Calculated properties

We ran HSE06 hybrid DFT on Pd in an interstitial position in cubic Sc₂O₃ (remark: a lower state may be missing; less sure for a partly filled d or f shell; the host's gap may be too narrow; this method missed its lab check) and found that its trap level E_t − E_v (2+/+) is 2.28 eV, its trap depth E_c − E_t (2+/+) is 3.43 eV, its trap level E_t − E_v (+/0) is 2.98 eV and its trap depth E_c − E_t (+/0) is 2.73 eV.
We ran HSE06 hybrid DFT on vanadium on the B site in c-BN (charge 0, spin 1, about Td symmetry, nucleus: N with 3 B at 1.52 Å and 1 V at 1.83 Å, 1.83 Å from the atom with the most spin, mean of 4 alike) and found that its nitrogen-14 hyperfine interaction tensor eigenvalue closest to zero is -3.32 MHz, its ¹⁴N principal hyperfine coupling constant (middle by magnitude) is -3.32 MHz, its largest-magnitude principal component of the nitrogen-14 hyperfine interaction is -4.25 MHz and its core spin-polarisation contribution to the ¹⁴N Fermi contact term is 0.55 MHz.